Computed values

| Compound | Symmetry | System | expt. | Functional | Remark | Result |
|---|---|---|---|---|---|---|
| InSc2AlN4 | P-4m2 | +1.5% biaxial strain in the (001) plane, other dimensions held | - | LDA | doubtful | hole effective mass (harmonic mean over directions) 7.180 mₑ |
| NaLaTi2O6 | Pmm2 | at 10 GPa | - | LDA | - | cell parameter a 3.761 Å; lattice parameter b 7.633 Å; length of lattice vector c 3.761 Å; mass per unit volume 5.439 g/cm^3; average nearest-neighbor distance 2.030 Å; minimum first-shell coordination distance d_min of O 1.834 Å |
| hafnium disulphide | Fd-3m | biaxial ε_∥ = +1%, (111) plane | unstrained HfS2 (P-3m1): band gap = 1.96 eV | PBE0@PBE | - | calculated energy band gap 2.23 eV |
| BaTiO3 | Amm2 | +0.5% biaxial strain in the (001) plane | - | PBE | - | longest O bond length in the first coordination shell 2.015 Å; strain along the (001) plane normal -0.239 % |